First-principles data

Task: estimate the r2SCAN meta-GGA result for Pd2AgH2 (I4/mmm).
Answer: lowest optical vibration at Γ 76 cm⁻¹ and highest vibration at Γ, without the longitudinal shift 514 cm⁻¹

Q: What does HSE06 hybrid DFT give for Zn3BeTe4 (I-42m)?
A: The computed least direct gap is 2.67 eV, the density is 5.46 g/cm³ and the energy above competing phases is 10 meV/atom.